monoclinic hafnia, N_O-F_O complex, charge 0, on the O site with 3 Hf at 2.04 to 2.14 Å and the O site with 4 Hf at 2.14 to 2.25 Å, atom: N with 4 Hf at 2.11 to 2.19 Å, 1 F at 2.54 Å and 3 O at 2.63 to 2.72 Å, part of the defect; r2SCAN ΔSCF (remark: such values missed their lab check); N 1s BE shift referenced to the nitrogen-on-oxygen defect with charge -1: 0.37 eV; N 1s initial-state CLS vs. N_O (q = -1): 0.36 eV; N 1s XPS shift due to final-state effects (referenced to nitrogen substituting for oxygen in the -1 charge state): 0.01 eV
NH2/NH-terminated β-Si3N4(0001) with 6.0 NH2 nm⁻² and 6.0 NH nm⁻², N atom (in C9H17HfN2; bonded to 2 C and Hf; accepting an H bond from N; one of 2 alike) of the adsorbed product of the step N-H* + HfCp(NMe2)3 → N-Hf(C5H5)(NMe2)2* + HNMe2, θ = 0.67 nm⁻²; PBEsol ΔSCF on r2SCAN+rVV10 geometries (remark: not checked against measurements; the product may have lower forms); nitrogen 1s binding energy relative to that of N bonded to 2 C and one Hf in cyclopentadienyl tris(dimethylamino)hafnium vapour: -1.02 eV
nitrided SiO2 layer on (11-20)-oriented 4H-SiC, N atom (bonded to 3 Si at 1.69 to 1.85 Å; 1.7 Å from the defect's centre; 0.8 Å into the 4H-SiC from the interface) at a Si dangling bond (backed by two C and one N) (charge +1; 0.9 Å into the 4H-SiC from the interface) in a stack; PBEsol ΔSCF on HSE06 geometries (remark: atoms' shifts narrowly missed their lab check; one small model of the interface); defect-induced shift in the N 1s binding energy of the same atom: 0.96 eV; N 1s initial-state shift referenced to the same atom without the defect: 1.14 eV; final-state (screening) contribution to the N 1s binding energy shift relative to the same atom in the defect-free structure: -0.18 eV
(101)-oriented α-cristobalite SiO2 with a single-silanol surface concentration of 4.9 × 10¹⁴ cm⁻², N atom (in C6H15HfN2; bonded to 2 C and Hf; accepting an H bond from O) of the adsorbed product of the step O-Hf(NEtMe)3* → O-Hf(NEtMe)(NMeCHMe)* + HNEtMe (earlier: Hf(NEtMe)4 binds at O-H and loses NEtMe as HNEtMe), θ = 0.61 nm⁻²; PBEsol ΔSCF on r2SCAN+rVV10 geometries (remark: not checked against measurements; the product may have lower forms); N 1s core-electron binding energy (CEBE) relative to that of N with 2 C and one Hf as bonded neighbors in the free TEMAH molecule: 0.39 eV
(0001)-oriented GaN with three-quarters of a monolayer of fluorine atoms, referenced to the topmost gallium layer, surface N atom (bonded to 4 Ga; 2.3 Å below the surface's top heavy atom; one of 7 alike); PBEsol ΔSCF on r2SCAN+rVV10 geometries (remark: its lab check passed, but had no case like this; the slab has an unscreened polarization field; the slab's own field lowers the top's lines by roughly 0.2 eV against the substrate's); ΔBE(N 1s) vs. the substrate peak: 0.04 eV
wurtzite aluminum nitride, Ti_Al defect, charge +1, atom: N with 3 Al at 1.91 to 1.93 Å and 1 Ti at 1.92 Å, 1.9 Å from the defect; PBEsol ΔSCF on r2SCAN geometries (remark: such values missed their lab check); EB(N 1s) − EB(N 1s, perfect crystal): 0.72 eV
bare Ru(0001), N atom (bonded to H, C and N, and to Ru of the surface) of intact adsorbed benzotriazole, coverage 0.99 per nm²; PBEsol ΔSCF on r2SCAN+rVV10 geometries (remark: not checked against measurements); core-level N 1s binding-energy shift (relative to N bonded to H, C and N in gaseous benzotriazole, after adding the adsorbate-free surface's work function): -1.29 eV
amorphous Al2O3 surface with OH at an areal density of 7.2 nm⁻², N atom (bonded to 2 H and C, and to Al of the surface) of intact adsorbed BuNH2, θ = 0.90 nm⁻²; PBEsol ΔSCF on r2SCAN+rVV10 geometries (remark: not checked against measurements; one small patch, and a learned potential made the glass; the surface is metastable, as it has a lower form); core-level N 1s binding-energy shift (relative to N bonded to 2 H and C in gaseous BuNH2): 1.18 eV
distorted, bare (100) slab of cubic TaN, N atom (bonded to 2 C and Si, and to Ta of the surface; one of 2 alike) of intact adsorbed SiMe2(NMe2)2, θ = 0.65 nm⁻²; PBEsol ΔSCF on r2SCAN+rVV10 geometries (remark: not checked against measurements; the thin slab distorts; the surface is metastable, as it has a lower form; partly dissociated, with a bond stretched by over 18%; the slab is probably too thin, so it may be 0.4 eV off; the hole is probably overscreened in this small cell); ΔBE(N 1s) vs. N bonded to 2 C and Si in Me2Si(NMe2)2(g) after adding Φ of the adsorbate-free surface: -0.93 eV
amorphous InGaZnO4 surface with OH at an areal density of 6.9 nm⁻², N atom (in C11H24N3Zr; bonded to 2 C and Zr, and to Ga of the surface) of reacted ZrCp(NMe2)3 (turned into C11H24N3Zr (with H from the slab, on Ga and O)), θ = 0.86 nm⁻²; HSE06 ΔSCF on r2SCAN+rVV10 geometries (remark: not checked against measurements; one small patch, and a learned potential made the glass; the surface is metastable, as it has a lower form; other products may be lower); N 1s core-level shift relative to N bonded to 2 C and Zr in gas-phase ZrCp(NMe2)3: 0.88 eV
alpha-germanium, N_Ge-As_Ge complex, at the measured lattice, charge 0, atom: N with 3 Ge at 1.94 to 1.95 Å, part of the defect; r2SCAN ΔSCF (remark: such values missed their lab check; one k-point can split like atoms by about 0.3 eV); N 1s BE shift referenced to the nitrogen-on-germanium defect with charge -1: 0.30 eV; N 1s initial-state CLS vs. N_Ge (q = -1): 0.24 eV; N 1s XPS shift due to final-state effects (referenced to nitrogen substituting for germanium in the -1 charge state): 0.06 eV
molybdenite (molybdenum disulphide) in #194, H_i-N_S complex, 2H polytype, at the measured lattice, charge 0, atom: N with 1 H at 1.02 Å and 3 Mo at 2.09 Å, part of the defect; r2SCAN ΔSCF (remark: such values missed their lab check); N 1s BE shift referenced to the nitrogen-on-sulfur defect with charge -1: 1.73 eV; N 1s initial-state CLS vs. N_S (q = -1): 1.20 eV; N 1s XPS shift due to final-state effects (referenced to nitrogen substituting for sulfur in the -1 charge state): 0.53 eV
BN in F-43m, N on B's site, charge +2, atom: N with 4 N at 1.52 Å, part of the defect; HSE06 ΔSCF on r2SCAN geometries (remark: such values missed their lab check); EB(N 1s) − EB(N 1s, perfect crystal): 8.37 eV
pristine TiN (100) facet, N atom (bonded to 2 C and Ta; N-C 1.44 to 1.46 Å, N-Ta 2.05 Å) of intact adsorbed Ta(NMe2)5, θ = 0.86 nm⁻²; PBEsol ΔSCF on r2SCAN+rVV10 geometries (remark: not checked against measurements; the hole is probably overscreened in this small cell); core-level N 1s binding-energy shift (relative to N bonded to 2 C and Ta in gaseous Ta(NMe2)5, 1.45, 1.45 and 2.04 Å from its heavy neighbours, after adding the adsorbate-free surface's work function): -1.33 eV
adsorbate-free Rh(111), N atom (in C4H13NSi2; bonded to H and 2 Si, and to Rh of the surface) of reacted SiMe3(NHSiMe3) (split into C4H13NSi2 (on Rh) and 2 × CH3 (on Rh)), θ = 1.01 nm⁻²; r2SCAN ΔSCF on r2SCAN+rVV10 geometries (remark: not checked against measurements; other products may be lower); core-level N 1s binding-energy shift (relative to N bonded to H and 2 Si in gaseous SiMe3(NHSiMe3), after adding the adsorbate-free surface's work function): 0.10 eV; initial-state part of the N 1s shift (relative to N bonded to H and 2 Si in gaseous SiMe3(NHSiMe3), after adding the adsorbate-free surface's work function): 2.81 eV; final-state (screening) part of the N 1s shift (relative to N bonded to H and 2 Si in gaseous SiMe3(NHSiMe3), after adding the adsorbate-free surface's work function): -2.71 eV
SiO2/Si3N4 stack, N atom (bonded to 3 Si at 1.68 to 1.76 Å; 3.8 Å from the defect's centre; 3.7 Å into the amorphous Si3N4 from the interface) at a Si dangling bond (backed by two N and one O) (charge -1; 0.2 Å into the amorphous Si3N4 from the interface) in a stack; HSE06 ΔSCF (remark: atoms' shifts narrowly missed their lab check; one small model of the interface); defect-induced shift in the N 1s binding energy of the same atom: -0.83 eV